Compound	Space group	Case	Method	Remark	Result
FeF3	I41/amd	Co substituting for Fe, 1 in 8	GAM	-	largest local magnetic moment (spin contribution) 4.167 Bohr magnetons
Sc5Sb3S	No. 162	N_S, 1 in 6	r2SCAN+SOC	doubtful: it includes the strain energy of another functional's geometry	substitution energy 0.64 eV
NiRh2Ge	No. 225	(110) facet, 4.2 Å film	HISS	doubtful: the cells may be in different spin or electronic states, so their differences needn't come from the stated change	average DOS within approximately ±0.2 eV of the Fermi level 0.246 states/eV per atom; spin polarization near E_F 21.04 %; largest local magnetic moment (spin contribution) 1.503 Bohr magnetons
TiNa2F6	No. 162	S_F, 1 in 18	GW (G0W0 from r2SCAN)	-	calculated largest energy gap near the Fermi level 3.950 eV; calculated gap between the highest occupied and lowest unoccupied levels 3.950 eV